Computed values

Calculations on NNa2Ni (#13) with DFT (r2SCAN) yield a computed smallest valence-to-conduction band separation at the same k-point of 0.23 eV.